Simulation summary

DFT (PBEsol) run on (101) RhSb₂Ti₅ surface (I4/mcm), 4.6 Å thick layer finished: surface energy = 1.6 J/m²